First-principles data

RhCsSeS (space group No. 160) by PBEsol -> energy of mixing ΔE_mix (reference states: CsRhSe2 and CsRhS2, both in space group R-3m) 5.295 meV/atom
ordered CsRhSe0.5S1.5 (space group No. 8) by HSE06 -> energy of mixing ΔE_mix (reference states: CsRhSe2 and CsRhS2, both in space group R-3m) 7.232 meV/atom